{"compound": "HfWCN", "space_group": "P3m1", "method": "SevenNet-l3i5 (machine-learned potential)", "Voigt–Reuss–Hill shear modulus [GPa]": 105.0, "modulus of elasticity (Hill average) [GPa]": 283.3, "C11 [GPa]": 458.4, "C12 [GPa]": 234.1, "C13 [GPa]": 258.2, "C33 [GPa]": 403.9}
{"compound": "pre-perovskite PbTiO3", "method": "DFT-PBEsol", "conduction-band effective mass [m0]": 1.09}
{"compound": "TaMo5N6", "space_group": "C2/m", "system": "at 2 GPa", "method": "DFT-PBEsol", "longest Ta bond length in the first coordination shell [Å]": 2.173, "volumetric change [%]": -0.528}
{"compound": "SnSiO4", "space_group": "P2", "method": "DFT-PBEsol", "calculated minimum vertical band gap [eV]": 2.735}
{"compound": "Ir2NiCuAl4", "space_group": "Cmmm", "system": "+2.4% uniaxial strain along [010], other dimensions held", "method": "DFT-PBEsol", "⟨d_NN⟩ [Å]": 2.554, "shortest bond length from Al to its first coordination sphere [Å]": 2.529, "longest Al bond length in the first coordination shell [Å]": 3.110}
{"compound": "Ge3SiO8", "space_group": "P2/m", "system": "+2.4% biaxial strain in the (010) plane", "method": "rigid-ion Morse (force field)", "cell volume per atom [Å³/atom]": 9.4}
{"compound": "BN", "space_group": "P6_3/mmc", "system": "+1% biaxial strain in the (0001) plane, other dimensions held", "method": "vdW-DF-C09", "calculated bandgap [eV]": 3.42, "observed": "unstrained BN (hexagonal, P63/mmc): band gap = 6.5 eV (approximate value)"}
{"compound": "Eu4PdIn12", "space_group": "Im-3m", "method": "PBE+U", "largest atomic spin magnetic moment [μB]": 6.740}